crystal; system; functional; remark; result
oxygen vacancy near the a-Al2O3/a-InGa3Zn2O8 interface; 0.8 Å into the amorphous InGa3Zn2O8 from interface 2, total charge +1, reaction: H in the O vacancy → the vacancy + H on a nearby anion; HISS; "one path at one site in one model; not checked against measurements"; "Ea,fwd 2.19 eV; back-reaction barrier, Eb,rev 1.06 eV; reaction energy, ΔE 1.13 eV"
Si dangling bond back-bonded to two O atoms and one Si atom near the SiO2/Si0.75Ge0.25(110) interface (Si0.75Ge0.25 strained to Si); 1.4 Å into the amorphous SiO2 from interface 1, total charge 0, reaction: Si-H + H2O → Si-OH + H2; r²SCAN; "one path at one site in one model; not checked against measurements"; Ea,fwd 1.65 eV
oxygen atom at a regular site near the amorphous SiO2/amorphous InGaZnO4 interface, structural model 2; 3.4 Å into the amorphous InGaZnO4 from interface 2, total charge +1, reaction: O-H → H on another O, sought towards the channel's middle; HISS; "one path at one site in one model; an end point may not be fully relaxed; not checked against measurements"; Ea,fwd 0.55 eV
V_N defect in the interface region of Si3N4 on Si(001); 2.1 Å into the amorphous Si3N4 from interface 1, total charge +2, reaction: H in the N vacancy → the vacancy + H on a nearby anion; HSE06; "one path at one site in one model; more than one step, with one saddle converged; not checked against measurements"; Ea,fwd 1.78 eV